clean Rh(111), surface Rh atom (bonded to 9 Rh, and to B of the adsorbate; 0.1 Å below the adsorbate-free surface's top heavy atom) beside intact adsorbed BCl3, at a coverage of 1.01/nm² / r²SCAN ΔSCF on r²SCAN+rVV10 geometries (remark: its lab check passed, but had no case like this; at best metastable, as a reacted form is lower) / Rh 3d5/2 core-electron binding energy (CEBE) from EF on a scale anchored to one measured line: 307.05 eV / Rh 3d5/2 binding energy shift relative to the substrate peak: -0.17 eV / initial-state component of the Rh 3d5/2 binding energy shift with respect to the substrate line: -0.54 eV / ΔBE_final(Rh 3d5/2) vs. substrate peak: 0.37 eV